r2SCAN+rVV10 gives intermetallic VCoGa2 (Fm-3m, #225) a bulk modulus B0 of 161 GPa. RPBE predicts that the (0 0 1) surface plane of bismuth rhodium iridium selenide Bi2RhIrSe2 (P21, #4) has a hydrogen adsorption energy calculated with the RPBE functional of -0.38 eV.